{"compound": "tetragonal Au1 La2 P4 Pd3", "space_group": "P4̄m2", "system": "neutral point defect P_Pd (4-fold site), 40-site supercell", "method": "PBEsol", "DOS within ~0.4 eV of E_F [states/eV per atom]": 0.370}
{"compound": "rhombohedral As2 Hf1 La1", "space_group": "R3̄m", "method": "sX-LDA", "theoretical bandgap [eV]": 0.00}
{"compound": "orthorhombic Cu2 Ge1 S3", "space_group": "Imm2", "method": "r²SCAN", "lattice parameter along the a axis [Å]": 3.748, "lattice parameter b [Å]": 11.11, "lattice parameter c [Å]": 5.277}
{"compound": "rhombohedral Bi1 O12 Sc6", "space_group": "R3̄", "system": "neutral point defect V_Sc, 38-site supercell", "method": "HSE06", "remark": "doubtful: the cells may differ in a second way, such as a distortion that only some of them made, so their differences needn't come from the stated change", "DOS within ~0.4 eV of E_F [states/eV per atom]": 0.242}
{"compound": "In4GaP4As", "space_group": "I-4m2", "method": "PET-MAD-S 1.6 (machine-learned potential)", "volume [Å3/atom]": 25.1}
{"compound": "rhombohedral Co1 La2 Ni1 O6", "space_group": "R3̄", "system": "(112̄0) slab, 8.1 Å slab", "method": "PBEsol", "remark": "doubtful", "specific surface energy [J m⁻²]": 1.14}
{"compound": "tetragonal Al1 Pd2 Y2", "space_group": "P4/mbm", "system": "neutral point defect V_Pd, 30-site supercell", "method": "r²SCAN", "DOS within ~0.4 eV of E_F [states/eV per atom]": 0.604}
{"compound": "monoclinic F5 La1 Zn1", "space_group": "C2/c", "system": "neutral point defect V_F (site 1 of 3), 28-site supercell", "method": "HSE06", "theoretical largest energy gap near the Fermi level [eV]": 4.674, "theoretical E_LUMO − E_HOMO [eV]": 1.469, "net spin magnetization integrated over the cell [μ_B]": 1, "maximum local spin moment [μ_B]": 0.051}
{"compound": "tetragonal Au5 Bi4 Cu1", "space_group": "I4", "system": "(110) slab, 12.1 Å slab", "method": "PBEsol", "DOS within ~0.2 eV of E_F [states/eV per atom]": 0.496}
{"compound": "tetragonal Al1 C1 Sc2 Y1", "space_group": "P4/mmm", "system": "neutral point defect Y_Al, relative to the pure elements, supercell of 30 atoms", "method": "r²SCAN", "energy of formation [eV]": 3.73}
{"compound": "tetragonal Ag1 In1 Sn2", "space_group": "P4/mmm", "system": "(110) slab, 4.7 Å slab", "method": "PBEsol", "DOS within ~0.2 eV of E_F [states/eV per atom]": 0.536}
{"compound": "GeSiO4", "space_group": "P-421m", "system": "neutral O vacancy (next to 2 Ge and 1 Si), 24-atom cell, from the pure elements", "method": "SevenNet-l3i5+D3(BJ) (machine-learned potential)", "energy of formation [eV]": 4.50}
{"compound": "monoclinic Au1 Cu1 Ni2 Te8", "space_group": "C2/m", "method": "PBEsol", "enthalpy of formation [eV per atom]": -0.15}
{"compound": "monoclinic Pb7 Se5 Te2", "space_group": "C2/m", "system": "point defect In_Pb (site 1 of 4), 1 out of 21", "method": "PBEsol", "theoretical largest energy gap near the Fermi level [eV]": 0.372, "theoretical E_LUMO − E_HOMO [eV]": 0.000}
{"compound": "rhombohedral Au1 Pd8 Sn6", "space_group": "R3̄", "system": "(112̄0) slab, 7.8 Å slab", "method": "HSE06", "remark": "doubtful: it includes the strain energy of another functional's geometry", "specific surface energy [J m⁻²]": 1.12}
{"compound": "orthorhombic B2 Fe4 Nb1", "space_group": "Cmmm", "method": "HSE06", "theoretical bandgap [eV]": 0.00}
{"compound": "tetragonal Bi1 La3 Sn4", "space_group": "I4/mcm", "system": "point defect Mg_Sn, 1 out of 16", "method": "PET-MAD-S 1.6 (machine-learned potential)", "substitution energy [eV]": 0.46}
{"compound": "orthorhombic Cu1 Gd1 O3", "space_group": "Pnma", "method": "r²SCAN", "volume [Å3/atom]": 11.6}
{"compound": "tetragonal Ge1 Ru8 Si7", "space_group": "P4/mmm", "system": "neutral point defect Ge_Si (site 1 of 5), relative to the pure elements, supercell of 32 atoms", "method": "PBEsol", "energy of formation [eV]": 0.94}
{"compound": "Pt2Pd3Zn2", "space_group": "C2/m", "system": "(100) surface, 4.4 Å film", "method": "PBEsol", "theoretical bandgap [eV]": 0.00}
{"compound": "orthorhombic Mo2 Re1 Se8 Ta1", "space_group": "Pmm2", "system": "point defect Nb_Mo (site 2 of 2), 1 out of 4", "method": "r²SCAN+rVV10", "lattice parameter along the a axis [Å]": 3.362, "lattice parameter b [Å]": 12.85, "lattice parameter c [Å]": 5.786, "average distance from the impurity site to the 6 nearest atoms [Å]": 2.579, "volumetric strain based on volume per atom [%]": 0.946}
{"compound": "cubic Be1 Hg3 S4", "space_group": "P4̄3m", "method": "PBEsol", "enthalpy of formation [eV per atom]": -0.40}
{"compound": "hexagonal N1 Sn1 Y2", "space_group": "P6₃/mmc", "system": "(112̄0) slab, 8.7 Å slab", "method": "vdW-DF3-opt2", "workfunction [eV]": 3.24}
{"compound": "Ti2V8GeSi5", "space_group": "P1", "system": "neutral Ti vacancy, 32-atom cell", "method": "r²SCAN+SOC", "DOS within ~0.4 eV of E_F [states/eV per atom]": 0.722}